With DFT-r2SCAN, we obtain for Ca2NiPt3Ge4 in P-4m2, No. 115 a main component Vzz of the EFG tensor at Ca of 1.01 ×10²¹ V/m², a η of the EFG at Ca of 0.20, an unsigned quadrupole coupling constant (QCC) of Ca of 0.999 MHz, a highest zero-field quadrupole resonance frequency of the Ca nuclei of 0.213 MHz, a main component Vzz of the EFG tensor at Ni of 0.82 ×10²¹ V/m² and a η of the EFG at Ni of 0.00.
Calculations on Ba2Pd3 in Cmce with DFT-r2SCAN yield a Ba 5p orbital occupancy per atom of 6.0, a Ba 5p-band center vs. EF (occupied states) of -14.09 eV, a Pd 4d orbital occupancy per atom of 9.6 and a Pd 4d-band center vs. EF (occupied states) of -2.74 eV.
With DFT-r2SCAN, we obtain for WCrAl in P3m1 a largest sphere-integrated spin magnetic moment of 2.03 μB.
Calculations on SrPd3Cu2 in P6/mmm, No. 191 with DFT-r2SCAN yield a ρλ along the worst axis of 18.6 ×10⁻¹⁶ Ω m².
Calculations on CrP2O7 in P21, No. 4 with r2SCAN+U shifted to the HSE06 gap yield a n(0) of 1.99, an ε_inf of 3.97, a n at 589 nm of 2.78, a birefringence Δn at long wavelengths of 0.290, a Δn at 589 nm of 1.065 and a direct optical absorption onset E_onset at 1 μm⁻¹ of 2.09 eV.
With DFT-r2SCAN, we obtain for LaRh5Ge2 in Immm, No. 71 an absorption cross section per unit volume of a small sphere in water from 400 to 700 nm of 15 μm²/μm³ and an absorption cross section per unit volume of a small sphere in water from 700 to 1350 nm of 4.5 μm²/μm³.
With DFT-HSE06, we obtain for Cs2NpBr2Cl4 in I4/mmm, No. 139 a computed lowest direct bandgap of 3.44 eV.
Calculations on Ba2PdZn3Ge4 in P-4m2, No. 115 with DFT-r2SCAN yield a Pd–Ge nearest-neighbor distance of 2.59 angstrom, a Zn–Ge nearest-neighbor distance of 2.59 angstrom and a Ba–Zn nearest-neighbor distance of 3.45 angstrom.
Calculations on BaCuGa3 in I4mm, No. 107 with DFT-r2SCAN yield a cell volume per atom of 21.3 Å³ per atom.
With DFT-r2SCAN, we obtain for nickel diphosphide in Pnnm, No. 58 a Ni 3d orbital occupancy per atom of 8.7, a Ni 3d-band center vs. EF (occupied states) of -3.54 eV, a P 3p orbital occupancy per atom of 3.5 and a P 3p-band center vs. EF (occupied states) of -4.47 eV.
Calculations on C6H8Cl8N4Pt in Pnnm with DFT-HSE06 yield a computed lowest direct bandgap of 3.39 eV, a computed fundamental gap including spin–orbit effects of 3.39 eV and a computed lowest direct bandgap including spin-orbit interaction of 3.39 eV.
With DFT-r2SCAN, we obtain for Sc4IrZnGa2 in R-3m, No. 166 a Sc–Ir nearest-neighbor distance of 2.77 angstrom, a Sc–Ga nearest-neighbor distance of 2.81 angstrom and a Sc–Zn nearest-neighbor distance of 2.89 angstrom.
With DFT-HSE06, we obtain for Y4BCl5 in C2/m, No. 12 a computed bandgap of 0.00 eV.
With r2SCAN+U+rVV10, we obtain for RbSrTiCl6 in Cc, No. 9 an E above hull of 43 meV/atom and a theoretical density of 3.04 g cm⁻³.
With r2SCAN+rVV10, we obtain for C12H10BrNO in P-1, No. 2 a computed lowest direct bandgap of 2.60 eV.
With r2SCAN+rVV10, we obtain for La4GeAsSe2 in P2/m, No. 10 a La–Ge nearest-neighbor distance of 3.03 angstrom, a La–As nearest-neighbor distance of 3.05 angstrom and a La–Se nearest-neighbor distance of 3.11 angstrom.